Simulation summary

bare anatase TiO2(101), F atom (in F5Mo; bonded to Mo; F-Mo 1.81 Å; one of 2 alike) of reacted MoF6 (split into F5Mo (on O and Ti) and F (on Ti)), coverage 0.86 per nm² by r2SCAN on r2SCAN+rVV10 geometries (remark: other products may be lower; less sure, as electrons probably drifted into a level that the hole pulls down) → Bader charge on core-ionised F, counting the hole's positive charge 0.07 e, screening electrons gained by the adsorbate with the core hole (Bader count, which overstates charge transfer) 0.34
amorphous Al2O3 with 7.2 F per nm², surface F atom (bonded to Al, and to Al of the adsorbate; 0.4 Å above the adsorbate-free surface's top heavy atom) beside intact adsorbed AlCl3, coverage 0.90 per nm² by r2SCAN on r2SCAN+rVV10 geometries (remark: one small patch, and a learned potential made the glass; the surface is metastable, as it has a lower form; a bond of the surface opens) → Bader charge on F in the ground state -0.89 e, Bader charge on core-ionised F, counting the hole's positive charge -0.06 e
bare Ru(0001), F atom (bonded to C) of intact adsorbed CF2, coverage 0.99 per nm² by r2SCAN on r2SCAN+rVV10 geometries → Bader charge on F in the ground state -0.67 e, Bader charge on core-ionised F, counting the hole's positive charge 0.01 e, screening electrons gained by the adsorbate with the core hole (Bader count, which overstates charge transfer) 0.68
single F atom inserted into amorphous TiSi, in one cell, at the most stable site, with nearby atoms Ti 2.05, Ti 2.15, Ti 2.16, Ti 2.24 Å away by r2SCAN (remark: a learned potential made the glass) → F Bader charge -0.86 e, approximate partial atomic volume of fluorine 8.6 Å³, change in the cell's magnetic moment on adding F 0.85 μB, displacement of the most displaced host atom (Si) 1.09 Å
H-covered Si(100)-p(2×1) with all dimers doubly occupied (one H per dimer Si), F atom (in F4S, which has no bond to the surface; bonded to S; F-S 1.56 Å; one of 2 alike) of reacted SF6 (split into F4S (with no bond to the surface) and 2 × F (on Si)), coverage 0.85 per nm² by r2SCAN on r2SCAN+rVV10 geometries (remark: other products may be lower; less sure, as electrons probably drifted into a level that the hole pulls down) → Bader charge on core-ionised F, counting the hole's positive charge 0.04 e, screening electrons gained by the adsorbate with the core hole (Bader count, which overstates charge transfer) 0.17
amorphous Si3N4 with 4.3 NH2 and 4.3 NH per nm², F atom (in HF, which has no bond to the surface; bonded to H; accepting an H bond from N, donating an H bond to F) of reacted NF3 (split into N2 (with N from the slab, with no bond to the surface), 2 × F (on Si) and HF (with H from the slab, with no bond to the surface)), coverage 0.86 per nm² by r2SCAN on r2SCAN+rVV10 geometries (remark: one small patch, and a learned potential made the glass; the surface is metastable, as it has a lower form; other products may be lower) → Bader charge on F in the ground state -0.82 e, Bader charge on core-ionised F, counting the hole's positive charge -0.02 e, screening electrons gained by the adsorbate with the core hole (Bader count, which overstates charge transfer) 0.14
bare (110)-oriented molybdenum surface, F atom (bonded to C; F-C 1.34 Å; one of 3 alike) of intact adsorbed hexafluoroacetylacetone (enol), coverage 0.89 per nm² by r2SCAN on r2SCAN+rVV10 geometries → Bader charge on F in the ground state -0.67 e, Bader charge on core-ionised F, counting the hole's positive charge 0.04 e, screening electrons gained by the adsorbate with the core hole (Bader count, which overstates charge transfer) 0.50, CLS_max − CLS_min for F 1s over like atoms (initial state) 0.21 eV
clean (001)-oriented monoclinic HfO2 surface, F atom (bonded to 2 Hf of the surface) of reacted WF6 (split into F5OW (with O from the slab, on Hf) and F (on Hf)), coverage 0.95 per nm² by r2SCAN on r2SCAN+rVV10 geometries (remark: the surface is metastable, as it has a lower form; other products may be lower) → Bader charge on F in the ground state -0.75 e, Bader charge on core-ionised F, counting the hole's positive charge 0.00 e, screening electrons gained by the adsorbate with the core hole (Bader count, which overstates charge transfer) 0.29
hydroxylated α-cristobalite SiO2(101) (single silanols, 4.9 OH/nm²), F atom (bonded to Zr; one of 4 alike) of intact adsorbed ZrF4, coverage 0.61 per nm² by r2SCAN on r2SCAN+rVV10 geometries → Bader charge on F in the ground state -0.69 e, Bader charge on core-ionised F, counting the hole's positive charge 0.05 e, screening electrons gained by the adsorbate with the core hole (Bader count, which overstates charge transfer) 0.11, CLS_max − CLS_min for F 1s over like atoms (initial state) 0.14 eV
TiSi2 (Cmcm), migration of the fluorine interstitial, at the highest saddle for diffusion in three dimensions, F next to 2 Si and 2 Ti by r2SCAN → Bader charge on F -1.03 e, QTAIM atomic basin volume of F 8.5 Å³
gaseous tin tetrafluoride (SnF4), F atom (bonded to Sn; one of 4 alike), isolated molecule by r2SCAN on r2SCAN+rVV10 geometries → Bader charge on F in the ground state -0.67 e, Bader charge on core-ionised F, counting the hole's positive charge 0.06 e
AlN(0001) with a 3:4 ratio of adsorbed F to top-layer Al, surface F atom (bonded to 2 Al; 0.5 Å below the surface's top heavy atom; one of 6 alike) by r2SCAN on r2SCAN+rVV10 geometries (remark: the slab has an unscreened polarization field) → Bader charge on F in the ground state -0.90 e, Bader charge on core-ionised F, counting the hole's positive charge -0.07 e